Computed values

PET-OMat-S (machine-learned potential) gives Hg2MgTe4Zn (P3m1) (+2.25% shear strain between [11-20] and [0001]) a lowest q = 0 optical phonon frequency ν_opt (minus sign if imaginary) of 18.59 cm⁻¹.
MACE-MPA-0 (machine-learned potential) predicts that Cd4SSe2Te3Zn2 (P1) (+1% biaxial strain in the (100) plane) has a mean atomic volume of 30.5 Å³ per atom.
r2SCAN predicts that Ag2BiBrCl5Na (P1) has a frequency of the highest optical mode at Γ in the computed cell of 243.1 cm⁻¹ and a NaAg2BiBr6–NaAg2BiCl6 mixing energy (R3 endmembers as reference) of 1.939 meV/atom.
HSE06 predicts that AgBa2O4 (I4/mmm) has a mean atomic volume of 16.0 Å³ per atom.
PBEsol+SOC predicts that CrCuNb2 (Fm-3m) has an electronic DOS in a window of about ±0.2 eV centered on the Fermi energy of 0.875 states/eV per atom.
PBEsol gives AlInZr2 (P4/mmm) (-0.5% biaxial strain in the (100) plane) a mean atomic volume of 19.9 Å³ per atom.
r2SCAN gives Al2Mo3TaTi2 (C2) (remark: doubtful) an electron-phonon resistivity at 300 K of 159.2 uOhm cm.
PET-OMAD-S (machine-learned potential) predicts that Cl2I4Rb2Zr (C2/m) (+1.5% biaxial strain in the (001) plane) has a mean atomic volume of 37.5 Å³ per atom.
vdW-DF-cx gives C2Nb4SSeTe2 (Cm) (+1% biaxial strain in the (100) plane) (remark: doubtful) an electronic DOS in a window of about ±0.2 eV centered on the Fermi energy of 0.186 states/eV per atom.
When MgTe (phase not stated) is measured, the zone-centre TO phonon is 235 cm⁻¹ (300 K, Raman spectroscopy). PET-OMat-S (machine-learned potential) predicts that B3 magnesium telluride (remark: without LO-TO splitting) has an ω_max(Γ) of 224 cm⁻¹.
HSE06 gives Al2LaScSi2 (P-3m1) a bulk modulus K of 86 GPa.
MACE-MPA-0 (machine-learned potential) predicts that Au5SbSi (P4/mmm) has a lowest q = 0 optical phonon frequency ν_opt (minus sign if imaginary) of 34.51 cm⁻¹.